Al₄Hf₂ZrC₆ in R3m, neutral C monovacancy (site 1 of 6), 52-atom host supercell / DFT-PBEsol / density of states within about 0.4 eV of the Fermi level: 0.178 states/eV per atom
TiAl2 in I41/amd, Pd substituting for Al (next to 8 Al and 4 Ti), 1 in 16 / hybrid DFT (HSE06) / density of states within about 0.4 eV of the Fermi level: 0.336 states/eV per atom